Calculated properties

Task: estimate the DFT (r2SCAN) result for Mg2CdZnS4 in No. 8 (Cm ordering).
Answer: volume 22.4 Å³/atom

Q: What does CHGNet 0.3.0 (machine-learned potential) give for V4ZnAlC2 in No. 187 (+1% uniaxial strain parallel to [1-100])?
A: The volume is 12.1 Å³/atom.

Task: estimate the DFT-PBEsol result for Cs2SCl4Br2 in I4/mmm.
Answer: volume 30.3 Å³/atom

Task: estimate the hybrid DFT (HSE06) result for silver gallium sulfide (AgGaS2) in No. 38 (at the lattice parameters of AgInS2).
Answer: calculated band gap 0.00 eV
Experiment gives unstrained AgGaS2 (phase not stated) a band gap of 2.7 eV (single crystal, approximate).

Q: What does hybrid DFT (HSE06) give for Cs2AgCuTe2 in No. 187?
A: The electron effective mass is 0.15 m_e.

Q: What does DFT (r2SCAN) give for MnTiSb2 in No. 164?
A: The elastic constant C12 is 48.45 GPa, the elastic constant C13 is 53.47 GPa, the elastic constant C33 is 109.1 GPa, the elastic constant C44 is 70.70 GPa, the largest spin moment on one atom is 4.020 μB and the Poisson's ratio (Hill average) is 0.249.

Task: estimate the hybrid DFT (HSE06) result for CaCr2O5 in No. 11 (remark: not the ground state).
Answer: largest spin moment on one atom 1.693 μB

Q: What does rVV10 give for fcc Rn?
A: The electron effective mass is 0.26 m_e.